Computed values

Q: What does r2SCAN give for IrGa4Al (space group I4/mcm, No. 140)?
A: The energy of formation is -0.35 eV per atom.

Q: What does r2SCAN with the gap of HSE06, with independent particles give for CuInAl4S8 (space group R3m, No. 160)?
A: The film's extinction coefficient k at 193 nm is 1.50 and the film's refractive index n at 193 nm is 3.11.

Q: What does r2SCAN give for GeVO4 (space group I41md, No. 109)?
A: The shear modulus is 140 GPa and the Young's modulus is 356 GPa.

Q: What does r2SCAN give for Ag2Au8In (space group C2/m)?
A: The resistivity at 300 K is 7.7 μΩ cm.

Task: estimate the HSE06 result for Y2CSe (space group R-3m, No. 166).
Answer: calculated least direct gap 0.84 eV, calculated band gap with spin-orbit coupling 0.28 eV, density 5.57 g/cm³ and energy above competing phases -49 meV/atom

Task: estimate the HSE06 result for In2TeS (space group P3m1, No. 156).
Answer: calculated band gap 1.14 eV

Q: What does AMSET without the carriers' screening of phonons (r2SCAN's bands fitted to HSE06's, with spin-orbit coupling) give for arsenopyrite-type RuSbTe (space group P21/c)?
A: The share of polar phonons in the pure crystal's scattering of electrons at 600 K is 86 %, the ratio of the best axis's peak power factor with electrons at 600 K by AMSET to the worst axis's at that doping is 1.5, the peak power factor with electrons at 600 K by AMSET along the best axis is 55.3 μW/(cm K²), the conductivity with 10¹⁹ electrons per cm³ at 600 K by AMSET is 23 S/cm and the mobility with 10¹⁹ electrons per cm³ at 600 K by AMSET is 14 cm²/(V s).

Q: What does HSE06 give for ErBiO3 (space group R3c, No. 161) (remark: 4f levels left out)?
A: The calculated band gap is 4.28 eV.

Q: What does r2SCAN+rVV10 give for NdZnBi2 (space group P4/nmm, No. 129) (remark: 4f moments left out)?
A: The net moment is 0.00 μB per atom.

Q: What does r2SCAN, from the optical spectrum give for Li2Ni2Si (space group R-3m, No. 166)?
A: The plasma energy of the free electrons is 5.64 eV.

Task: estimate the r2SCAN result for CaZn2Ge2(114) surface (space group I4/mmm, No. 139).
Answer: surface energy 0.64 J/m²

Q: What does strained cells' stresses (r2SCAN+rVV10) give for La3CuGeSe7 (space group P63, No. 173)?
A: The longitudinal modulus, as AMSET was given it is 99 GPa.

Q: What does r2SCAN give for ZnAlAsSe (space group R3m, No. 160)?
A: The density is 4.49 g/cm³, the energy above competing phases is 0 meV/atom and the cohesive energy is 3.35 eV/atom.

Q: What does HSE06, on the structure from r2SCAN+U, of the electrons alone, at long wavelengths give for Rb2NaMnF6 (space group I4/mmm, No. 139)?
A: The birefringence is 0.033 and the refractive index is 1.466.

Q: What does r2SCAN, with independent particles give for AgPb4 (space group Ccce, No. 68)?
A: The film's extinction coefficient k at 193 nm is 1.71 and the film's refractive index n at 193 nm is 0.54.

Q: What does HSE06 give for Ag3SbO4 (space group P4122, No. 91)?
A: The volume is 14.1 Å³ per atom.